Calculated properties

DFT (PBEsol) predicts that Co at the Fe position in ordered LiFeP$_{0.5}$As$_{0.5}$ (space group P4mm) (1 in every 8 substituted) has a lattice constant a of 3.698 Å, a lattice constant c of 5.924 Å, a mean distance from the doped site to its 4 nearest neighbours of 2.253 Å and a change in volume per atom of -0.101 %.
DFT (PBE) predicts that S at the N position (next to 3 Nb and 3 Ta) in NbTa$_{2}$N$_{3}$ (space group P$\bar{6}$m2) (1 in every 12 substituted) has a lattice constant a of 2.989 Å, a lattice constant c of 8.782 Å, a mean distance from the doped site to its 6 nearest neighbours of 2.350 Å and a change in volume per atom of 3.536 %.
DFT (PBE) gives ordered In$_{0.5}$GaAl$_{0.5}$O$_{3}$ (space group Cm) a lattice constant a of 12.71 Å, a lattice constant b of 3.147 Å and a lattice constant c of 5.939 Å.
DFT (PBEsol) gives C at the N position (next to 1 Ge and 2 Si) in ordered Ge$_{0.5}$Si$_{2.5}$N$_{4}$ (space group I$\bar{4}$) (1 in every 16 substituted) a lattice constant a of 6.526 Å, a lattice constant c of 6.571 Å, a mean distance from the doped site to its 3 nearest neighbours of 1.835 Å and a change in volume per atom of 1.156 %.
DFT (PBEsol) predicts that Al$_{3}$Sc$_{3}$YN$_{7}$ (space group R3m) has a lattice constant a of 3.090 Å and a lattice constant c of 52.71 Å.
DFT (PBE) predicts that Mo$_{2}$N (space group R$\bar{3}$m) has a lattice constant a of 2.901 Å, a lattice constant c of 14.95 Å, a density of 9.419 g/cm³, a mean distance to the nearest neighbour of 2.150 Å and a shortest distance between two atoms of 2.150 Å. When Mo2N (fcc, Fm-3m) is measured, the density is 9.46 g/cm³.
r2SCAN meta-GGA predicts that La at the Ba position in TaGaBa$_{2}$O$_{6}$ (space group Fm$\bar{3}$m) (1 in every 8 substituted) has a lattice constant a of 8.053 Å, a mean distance from the doped site to its 12 nearest neighbours of 2.772 Å and a change in volume per atom of -0.655 %.
r2SCAN meta-GGA gives CdZn3O4 (space group P3m1) a lattice constant a of 3.299 Å and a lattice constant c of 21.75 Å.
r2SCAN+D3(BJ) predicts that ordered In$_{0.5}$Ga$_{0.5}$Se (space group P$\bar{3}$m1) has a lattice constant a of 3.879 Å and a lattice constant c of 16.58 Å.
r2SCAN meta-GGA predicts that N at the O position (next to 1 Co and 3 Cr) in Cr$_{4}$MgCoO$_{8}$ (space group F$\bar{4}$3m) (with 12.5% nitrogen) (remark: not the ground state) has a lattice constant a of 8.332 Å, a mean distance from the doped site to its 4 nearest neighbours of 1.945 Å and a change in volume per atom of -0.890 %.
DFT (PBE) predicts that Mg at the Cu position in stannite-type ZnCu$_{2}$GeSe$_{4}$ (1 in every 8 substituted) has a lattice constant a of 5.712 Å, a lattice constant c of 11.38 Å, a mean distance from the doped site to its 4 nearest neighbours of 2.575 Å and a change in volume per atom of 2.327 %.
DFT (PBEsol) gives Sc$_{2}$MgS$_{4}$ (space group I4$_{1}$/amd) a lattice constant a of 7.487 Å and a lattice constant c of 10.58 Å.
DFT (PBEsol) gives InAl$_{5}$P$_{3}$As$_{3}$ (space group Cm) a lattice constant a of 6.899 Å, a lattice constant b of 11.95 Å, a lattice constant c of 6.911 Å, a density of 3.506 g/cm³, a mean distance to the nearest neighbour of 2.409 Å and a β of the conventional cell of 109.4 °.
PBE+D3(BJ) gives Te at the S position in ordered GaSe$_{0.5}$S$_{0.5}$ (space group R3m) (1 in every 7 substituted) a lattice constant a of 3.727 Å, a lattice constant c of 23.79 Å, a mean distance from the doped site to its 3 nearest neighbours of 2.648 Å and a change in volume per atom of 2.952 %.
r2SCAN meta-GGA predicts that Zr substituting for Sc in ScAlO3 (space group R3c) (25% Zr) has a lattice constant a of 5.105 Å, a lattice constant c of 13.14 Å, a mean distance from the doped site to its 6 nearest neighbours of 2.180 Å and a change in volume per atom of 1.190 %.
DFT (PBEsol) predicts that Ge substituting for Si (next to 1 Mo, 6 Si, 4 Ti and 1 W) in Ti2WMoSi4 (space group Pmm2) (under +1.5% of biaxial strain in the (001) plane (on the ordered crystal's own axes), 25% Ge) has a lattice constant a of 3.095 Å, a lattice constant b of 8.126 Å, a lattice constant c of 4.689 Å, a mean distance from the doped site to its 12 nearest neighbours of 2.783 Å and a change in volume per atom of 1.519 %.